DFT results

FrNa2Li2CuP2 (C2/m) by HSE06 (remark: doubtful: the cell and its end members may not have kept one structure) → energy of mixing from FrNa2Cu3P2 and FrNa2Li3P2 in the R-3m structure -16.53 meV/atom